First-principles data

LDA run on cubic KNa2P (space group No. 225), (110) surface, 5.1 Å film finished: calculated smallest direct gap = 0.384 eV